Simulation summary

[r2SCAN-D4//ωB97X-D3(BJ)] gas-phase dissociative electron attachment e⁻ + AlMe2(CF3) → AlMe(CF3) + CH3⁻ (remark: not checked against measurements): thermochemical reaction threshold ΔE(0 K) = 3.42 eV
[r2SCAN+rVV10] one H2O molecule on free-standing pristine monolayer InSe, in its well within the opening (remark: an electronic state is unsure): centre-of-mass distance to the sheet's mid-plane = 0.01 Å, acute angle between the line from the molecule's O to the mean of its H and the sheet's normal = 88 degrees, sum of the net atomic Bader charges in the molecule = -0.18 e, minimum distance between H of the molecule and Se of the sheet = 2.29 Å, minimum distance between O of the molecule and In of the sheet = 2.77 Å, minimum distance between H of the molecule and In of the sheet = 2.44 Å
[ωB97M-V//ωB97X-D3(BJ)] the gas-phase dissociation RuF3Cl⁻ → RuF3⁻ + Cl (remark: not checked against measurements): ΔE of dissociation at 0 K = 3.89 eV
[optB88-vdW//rev-vdW-DF2] reaction cyclo[CH(SiH2)CHCHCHCH]* → cyclo[CH(SiH)CHCHCHCH]* + H* on Ni/Si-terminated NiSi(010) (axes b < a < c) (remark: not checked against measurements): ΔE_rxn (species adsorbed separately) = -0.22 eV
[r2SCAN] amorphous In-Ga-Zn oxide (In:Ga:Zn = 3:2:1), Ga atom (neighbours O at 1.81, 1.85 and 1.89 Å; H at 1.61 Å; nearest metal Ga at 3.19 Å; 1.61 Å from the defect) at an O vacancy holding two H (charge +2; as one H on metal and a hydroxyl; the missing O was bonded to 2 In, 1 Ga and 1 Zn; nearest metals Ga at 1.9 Å, Zn at 2.4 Å, In at 2.7 Å, In at 3.0 Å and In at 3.7 Å) (remark: not checked against measurements; a learned potential made the glass; without the cell's charged background, about 0.2 eV higher per unit of positive charge; with the core hole its sign may differ): ΔEB(Ga 1s, initial state) with respect to the pristine-film Ga average = 0.38 eV, initial-state ΔBE(Ga 1s) vs. the same atom without the defect = 0.45 eV
[r2SCAN-D4/SMD//B3LYP-D4] NH3-induced splitting of WO2(OH)-OWO2OH (WO3 model cluster) at its W–O bond under aqueous conditions, extra explicit waters: 3, etchant: 1 M, path: new group binds to the metal first (remark: this method missed its lab check; the metal has fewer neighbors than in many solids, so may react far more easily than its film; the metal may hold too few waters; ωB97M-V's barriers on metals are below measured ones; forms with a further bridge, which can be much lower, were left out): maximum Gibbs energy rise from the reactants or any minimum to a later transition state at 25 °C = 77.1 kJ/mol, base-10 logarithm of the per-bond Eyring rate in s⁻¹ at 25 °C and an etchant concentration of 1 mol L⁻¹ = -0.7
[scalar-relativistic LDA] magnesium–iron neutral-atom pair in isolation, lowest-lying state found, classical elastic scattering, repulsive part of the interaction, vs. relative kinetic energy (remark: not checked against measurements): elastic momentum-transfer cross section Qm at 100 eV = 2.79 Å², elastic momentum-transfer cross section Qm at 300 eV = 1.61 Å², elastic momentum-transfer cross section Qm at 1000 eV = 0.746 Å², elastic momentum-transfer cross section Qm at 3000 eV = 0.344 Å²
[harmonic transition-state theory on RPBE//rev-vdW-DF2] scission of PH2* into PH* and H* on the (011) face of IrSi terminated by Si (axes b < a < c): decadic logarithm of the forward rate coefficient in s⁻¹ at 200 °C = 7.2, decadic logarithm of the forward rate coefficient in s⁻¹ at 300 °C = 8.3, decadic logarithm of the forward rate coefficient in s⁻¹ at 400 °C = 9.0, log10 of the reverse rate constant in s⁻¹ at 300 °C, per site at unit coverages = 7.1
[transition-state theory on rev-vdW-DF2//r2SCAN+rVV10] bare W(110), trimethylaluminium adsorbed on a full inhibitor layer of butanethiol (bound by BuSH → C4H9* + S* + ½ H2; 2.7 per nm²), 1.48 nm² cell, gas at 10 Pa (remark: not checked against measurements; with estimated vibrations): log10 of the equilibrium site occupancy (fraction of sites) by the intact molecule at 250 °C, neglecting reactions = -6.7
[binary-encounter-Bethe (BEB) theory on Hartree-Fock orbitals with an ωB97M-V threshold] gaseous SiH3(CF3), name: (trifluoromethyl)silane (remark: not checked against measurements): Maxwellian-averaged ionization rate coefficient at an electron temperature of 2 eV = 4.5e-17 m³/s, Maxwellian-averaged ionization rate coefficient at an electron temperature of 3 eV = 5.8e-16 m³/s, Maxwellian-averaged ionization rate coefficient at an electron temperature of 5 eV = 5.5e-15 m³/s, Maxwellian-averaged ionization rate coefficient at an electron temperature of 10 eV = 3.9e-14 m³/s
[r2SCAN+rVV10] a free-standing (11-20) film of 4 cation layers cut from α (corundum, R-3c) Al2O3, indexed on a 4.8 × 4.8 × 13.0 Å cell, bare (remark: not checked against measurements): surface excess stress parallel to the cell edge of length 5.12 Å (positive values indicate tension) = 0.45 N/m, surface stress ⊥ 5.12 Å cell edge (+ tensile, − compressive) = 3.33 N/m, absolute in-plane shear surface stress parallel to the 5.12 Å cell edge = 1.29 N/m
[detailed balance with unit sticking on r2SCAN+rVV10//rev-vdW-DF2] cyclo[CH(SiI3)CHCHCHCH](ads) on Si-terminated MoSi2(10-11) (hexagonal phase) (remark: the same calculation in rev-vdW-DF2 missed its lab check on binding energies): desorption rate constant at 200 °C, log10(k/s⁻¹) = 1.5, desorption rate constant at 300 °C, log10(k/s⁻¹) = 4.7, desorption rate constant at 400 °C, log10(k/s⁻¹) = 6.9